When the (010) surface plane of InPd2 in #62 (4.2 Å thick film) is calculated with MS-B86bl (remark: doubtful: the cells may differ in a second way, such as a distortion that only some of them made, so their differences needn't come from the stated change), the density of states within about 0.2 eV of the Fermi energy is 0.486 states/eV per atom.

When a sheet of In2Sb2Se3Te3 in #12 (1 ML) is calculated with r2SCAN+D4+SOC, the density of states within about 0.2 eV of the Fermi energy is 0.398 states/eV per atom.

When the (100) surface plane of Cu4Mg2Ca in #139 (13.1 Å thick film) is calculated with HSE06 hybrid DFT, the density of states within about 0.2 eV of the Fermi energy is 0.341 states/eV per atom.

When a sheet of MoSnS3Se in #12 (1 ML) is calculated with rVV10, the density of states within about 0.2 eV of the Fermi energy is 0.411 states/eV per atom.

We ran HSE06 hybrid DFT on the (001) surface plane of AlGa2Sr in #62 (5.7 Å thick film) and found that its density of states within about 0.2 eV of the Fermi energy is 0.336 states/eV per atom.

When a (100) film of Ti2Al3 (about 8 Å thick ({110} on the underlying cubic axes), with Si for the outermost Al) is calculated with DFT-LDA, the density of states within about 0.2 eV of the Fermi energy is 0.877 states/eV per atom.

When the (010) surface plane of NbTiZrN3 in #15 (4.7 Å thick film) is calculated with HSE12s, the density of states within about 0.2 eV of the Fermi energy is 0.495 states/eV per atom.

When the (10-10) surface plane of Co3Ta in #194 (8.8 Å thick film) is calculated with SOGGA, the density of states within about 0.2 eV of the Fermi energy is 1.199 states/eV per atom, the spin polarisation near the Fermi level is -48.14 % and the largest on-site spin moment is 1.450 Bohr magnetons.

We ran r2SCAN meta-GGA on CuRu in #187 and found that its density of states within about 0.2 eV of the Fermi energy is 1.181 states/eV per atom and its avg. Fermi velocity vF is 3.793 10⁵ m/s.

When the (0001) surface of Sc4RhNi2 in R-3m (14.4 Å film) is calculated with r2SCAN meta-GGA, the density of states within about 0.2 eV of the Fermi energy is 0.499 states/eV per atom.

We ran r2SCAN+SOC on Hf3RuPd2 in P4/mmm and found that its density of states within about 0.2 eV of the Fermi energy is 0.614 states/eV per atom.

We ran HSE06 hybrid DFT on AlPd2LaMg in #129 and found that its density of states within about 0.2 eV of the Fermi energy is 0.520 states/eV per atom.

We ran MS0 on a (110) film of Mo4W3Nb4 (thickness: approx. 9 Å, indexing: ordered cell) and found that its density of states within about 0.2 eV of the Fermi energy is 0.720 states/eV per atom.

We ran HSE06 hybrid DFT on the (100) surface of MgPt2In in I4/mmm (4.2 Å film) (remark: doubtful) and found that its density of states within about 0.2 eV of the Fermi energy is 0.362 states/eV per atom.

We ran HSE06 hybrid DFT on the (110) surface plane of Zr4CN in #109 (8.1 Å thick film) and found that its density of states within about 0.2 eV of the Fermi energy is 0.476 states/eV per atom.

When the (100) surface of SrIr2In2 in I4/mmm (9.0 Å film) is calculated with r2SCAN+SOC (remark: doubtful), the density of states within about 0.2 eV of the Fermi energy is 0.499 states/eV per atom.

We ran r2SCAN meta-GGA on the (100) surface plane of Hf2BN in #63 (8.3 Å thick film) (remark: doubtful) and found that its density of states within about 0.2 eV of the Fermi energy is 0.427 states/eV per atom.

When the (10-10) surface plane of CuAu2Sr in #166 (5.1 Å thick film) is calculated with HSE06 hybrid DFT (remark: doubtful), the density of states within about 0.2 eV of the Fermi energy is 0.330 states/eV per atom.

We ran rMS-RPBEl on Zr2Si in #189 and found that its density of states within about 0.2 eV of the Fermi energy is 0.697 states/eV per atom.

When Sn2SiGe2 in #12 is calculated with r2SCAN meta-GGA, the density of states within about 0.2 eV of the Fermi energy is 0.474 states/eV per atom.

When the (0001) surface plane of AlPd2Sc4 in #166 (22.0 Å thick film) is calculated with DFT (PBEsol), the density of states within about 0.2 eV of the Fermi energy is 0.739 states/eV per atom.

When the (001) surface of MgRh4Ge6 in I-42m (9.0 Å film) is calculated with HSE06 hybrid DFT, the density of states within about 0.2 eV of the Fermi energy is 0.337 states/eV per atom.

When InY4Se3 in #139 is calculated with r2SCAN meta-GGA, the density of states within about 0.2 eV of the Fermi energy is 0.267 states/eV per atom.

We ran DFT (PBEsol) on the (100) surface of VPd2 in Immm (6.7 Å film) and found that its density of states within about 0.2 eV of the Fermi energy is 1.158 states/eV per atom, its spin polarisation near the Fermi level is 17.89 % and its largest on-site spin moment is 0.983 Bohr magnetons.